| formula | system | theory | remark | result |
|---|---|---|---|---|
| amorphous In-Ga-Zn-O (In:Ga:Zn = 3:2:1) | In atom (bonded to 5 O; 3.95 Å from the defect) at an O vacancy holding one H (charge -1; as H on metal; the missing O was bonded to 2 In, 1 Ga and 1 Zn; nearest metals Ga at 2.1 Å, In at 2.1 Å, Zn at 2.5 Å, In at 2.5 Å and In at 3.6 Å) | r2SCAN meta-GGA | such values missed their lab check, which had only other elements; a learned potential made the glass; metals trap two of the electrons, and in HSE06 such forms are almost never as stable as charge +1; includes a lasting rearrangement of the glass | ¹¹⁵In quadrupolar coupling constant C_Q 246 MHz; electric field gradient asymmetry parameter 0.87 |
| amorphous In-Zn-O with In:Zn = 2:1 | In atom (bonded to 5 O at 2.10 to 2.16 Å), quenched sample no. 7, free of defects | HSE06 on r²SCAN geometries | such values missed their lab check, which had only other elements; a learned potential made the glass | ¹¹⁵In quadrupolar coupling constant C_Q -135 MHz |
| amorphous In-Ga-O with In:Ga = 2:1 | In atom (bonded to 5 O; 3.33 Å from the defect) at interstitial H (charge +1; as a hydroxyl; nearest metals In at 2.5 Å, In at 2.6 Å, Ga at 2.6 Å, In at 3.0 Å and In at 3.3 Å) | LAK on r²SCAN geometries | such values missed their lab check, which had only other elements; a learned potential made the glass | ¹¹⁵In quadrupolar coupling constant C_Q -209 MHz |
| amorphous In-Zn oxide (In:Zn = 1:3) | In atom (bonded to 6 O; to 4 O without the defect; 2.60 Å from the defect) at interstitial H (charge +1; as a hydroxyl; nearest metals Zn at 2.4 Å, Zn at 2.5 Å, In at 2.6 Å, In at 2.9 Å and Zn at 2.9 Å) | HSE06 on r²SCAN geometries | such values missed their lab check, which had only other elements; a learned potential made the glass; includes a lasting rearrangement of the glass | ¹¹⁵In quadrupolar coupling constant C_Q -231 MHz |
| amorphous In-Ga-Zn-O (In:Ga:Zn = 10:1:1) | In atom (neighbours O at 2.12, 2.14, 2.15, 2.18, 2.30 and 2.33 Å; nearest metal Zn at 2.93 Å; 3.96 Å from the defect) at an O vacancy (charge +2; the missing O was bonded to 4 In; nearest metals In at 2.1 Å, In at 2.2 Å, In at 2.5 Å, In at 2.7 Å and In at 3.0 Å) | r2SCAN meta-GGA | such values missed their lab check, which had only other elements; a learned potential made the glass; includes a lasting rearrangement of the glass; the sign means little, as η is near 1 | ¹¹⁵In quadrupolar coupling constant C_Q -63 MHz; electric field gradient asymmetry parameter 0.94 |
| amorphous In-Ga-Zn-O (In:Ga:Zn = 2:1:3) | In atom (bonded to 4 O and 1 H; to 5 O without the defect; 1.88 Å from the defect) at interstitial H (charge -1; as H on metal; nearest metals Zn at 1.7 Å, In at 1.9 Å, Zn at 2.9 Å, Zn at 3.4 Å and Ga at 3.5 Å) | HSE06 on r²SCAN geometries | such values missed their lab check, which had only other elements; a learned potential made the glass; usually not the lowest form at this charge; includes a lasting rearrangement of the glass | ¹¹⁵In quadrupolar coupling constant C_Q 234 MHz |
| amorphous In-Ga-Zn oxide (In:Ga:Zn = 3:1:1) | In atom (bonded to 5 O; 2.29 Å from the defect) at an O vacancy holding one H (charge +1; as H on metal; the missing O was bonded to 4 In; nearest metals In at 2.1 Å, In at 2.3 Å, In at 2.3 Å, In at 2.5 Å and In at 3.1 Å) | LAK on r²SCAN geometries | such values missed their lab check, which had only other elements; a learned potential made the glass | ¹¹⁵In quadrupolar coupling constant C_Q -295 MHz |
| amorphous In-Ga oxide (In:Ga = 1:2) | In atom (bonded to 5 O at 2.09 to 2.19 Å), defect-free, quenched sample 8 | HSE06 on r²SCAN geometries | such values missed their lab check, which had only other elements; a learned potential made the glass | ¹¹⁵In quadrupolar coupling constant C_Q 67 MHz |
| amorphous In2O3 | In atom (bonded to 5 O at 2.08 to 2.14 Å), quenched sample no. 7, free of defects | HSE06 on r²SCAN geometries | such values missed their lab check, which had only other elements; a learned potential made the glass | ¹¹⁵In quadrupolar coupling constant C_Q 227 MHz |
| amorphous In-Zn oxide (In:Zn = 1:1) | In atom (bonded to 6 O; 3.77 Å from the defect) at an O vacancy (charge +2; the missing O was bonded to 2 In and 2 Zn; nearest metals In at 2.1 Å, In at 2.2 Å, Zn at 2.4 Å, Zn at 2.7 Å and Zn at 3.3 Å) | HSE06 on r²SCAN geometries | such values missed their lab check, which had only other elements; a learned potential made the glass | ¹¹⁵In quadrupolar coupling constant C_Q 332 MHz |
| amorphous In-Zn-O with In:Zn = 5:1 | In atom (bonded to 6 O; 3.58 Å from the defect) at an O vacancy (charge 0; the missing O was bonded to 3 In; nearest metals In at 1.8 Å, In at 1.9 Å, In at 2.2 Å, Zn at 3.4 Å and Zn at 3.5 Å) | LAK on r²SCAN geometries | such values missed their lab check, which had only other elements; a learned potential made the glass; it may ionize in a larger cell; includes a lasting rearrangement of the glass | ¹¹⁵In quadrupolar coupling constant C_Q -269 MHz |
| amorphous In-Ga-O with In:Ga = 1:5 | In atom (bonded to 6 O; to 5 O without the defect; 2.78 Å from the defect) at interstitial H (charge +1; as a hydroxyl; nearest metals Ga at 2.5 Å, Ga at 2.6 Å, In at 2.8 Å, Ga at 2.8 Å and Ga at 2.8 Å) | HSE06 on r²SCAN geometries | such values missed their lab check, which had only other elements; a learned potential made the glass; includes a lasting rearrangement of the glass | ¹¹⁵In quadrupolar coupling constant C_Q -109 MHz |
| amorphous In-Ga oxide (In:Ga = 1:1) | In atom (bonded to 5 O; to 6 O without the defect; 2.62 Å from the defect) at an O vacancy holding one H (charge -1; as H on metal; the missing O was bonded to 3 In and 1 Ga; nearest metals Ga at 1.9 Å, In at 2.4 Å, In at 2.6 Å, In at 2.7 Å and In at 3.1 Å) | HSE06 on r²SCAN geometries | such values missed their lab check, which had only other elements; a learned potential made the glass; it may ionize in a larger cell; metals trap two of the electrons, and in HSE06 such forms are almost never as stable as charge +1; includes a lasting rearrangement of the glass | ¹¹⁵In quadrupolar coupling constant C_Q 234 MHz |
| amorphous In-Ga-Zn-O (In:Ga:Zn = 3:1:2) | In atom (bonded to 6 O; 3.73 Å from the defect) at an O vacancy holding one H (charge -1; as H on metal; the missing O was bonded to 3 In and 1 Ga; nearest metals In at 2.0 Å, Ga at 2.1 Å, In at 2.2 Å, In at 2.2 Å and Zn at 3.3 Å) | r2SCAN meta-GGA | such values missed their lab check, which had only other elements; a learned potential made the glass; it may ionize in a larger cell; metals trap two of the electrons, and in HSE06 such forms are almost never as stable as charge +1 | ¹¹⁵In quadrupolar coupling constant C_Q -408 MHz; electric field gradient asymmetry parameter 0.73 |
| amorphous In-Ga-O with In:Ga = 3:1 | In atom (bonded to 5 O; 3.41 Å from the defect) at interstitial H (charge -1; as a hydroxyl; nearest metals Ga at 2.3 Å, In at 2.4 Å, Ga at 2.6 Å, In at 2.6 Å and In at 3.4 Å) | LAK on r²SCAN geometries | such values missed their lab check, which had only other elements; a learned potential made the glass; it may ionize in a larger cell; metals trap two of the electrons, and in HSE06 such forms are almost never as stable as charge +1 | ¹¹⁵In quadrupolar coupling constant C_Q -288 MHz |
| amorphous In-Ga-Zn-O (In:Ga:Zn = 4:1:1) | In atom (bonded to 6 O; 3.51 Å from the defect) at an O vacancy (charge +2; the missing O was bonded to 2 In and 1 Ga; nearest metals In at 2.5 Å, Ga at 2.6 Å, In at 2.6 Å, In at 3.2 Å and In at 3.5 Å) | r2SCAN meta-GGA | such values missed their lab check, which had only other elements; a learned potential made the glass | ¹¹⁵In quadrupolar coupling constant C_Q 94 MHz; electric field gradient asymmetry parameter 0.13 |
| amorphous In-Ga-Zn-O (In:Ga:Zn = 2:3:1) | In atom (with a share of the trapped electrons; neighbours O at 2.13, 2.14, 2.17 and 2.19 Å; nearest metal In at 2.72 Å; 1.77 Å from the defect) at an O vacancy (charge 0; the missing O was bonded to 3 In; nearest metals In at 1.8 Å, In at 2.0 Å, In at 2.5 Å, Zn at 3.4 Å and Ga at 3.5 Å) | LAK on r²SCAN geometries | such values missed their lab check, which had only other elements; a learned potential made the glass | ¹¹⁵In quadrupolar coupling constant C_Q 272 MHz; electric field gradient asymmetry parameter 0.25 |
| amorphous In-Ga-Zn-O (In:Ga:Zn = 5:1:3) | In atom (bonded to 6 O; 2.71 Å from the defect) at interstitial H (charge +1; as a hydroxyl; nearest metals Zn at 2.6 Å, In at 2.6 Å, In at 2.7 Å, In at 2.7 Å and In at 2.8 Å) | r2SCAN meta-GGA | such values missed their lab check, which had only other elements; a learned potential made the glass | ¹¹⁵In quadrupolar coupling constant C_Q -120 MHz; electric field gradient asymmetry parameter 0.79 |
| amorphous In-Ga-Zn-O (In:Ga:Zn = 5:1:6) | In atom (bonded to 4 O; to 5 O without the defect; 2.33 Å from the defect) at an O vacancy with one H 3.2 Å away (charge -1; as H on metal; the missing O was bonded to 1 In, 1 Ga and 1 Zn; the metals nearest to the vacant site are In at 1.7 Å, In at 2.0 Å, In at 2.3 Å, Zn at 2.3 Å and Zn at 3.7 Å) | HSE06 on r²SCAN geometries | such values missed their lab check, which had only other elements; a learned potential made the glass; the structure isn't a minimum in HSE06; metals trap two of the electrons, and in HSE06 such forms are almost never as stable as charge +1 | ¹¹⁵In quadrupolar coupling constant C_Q 229 MHz |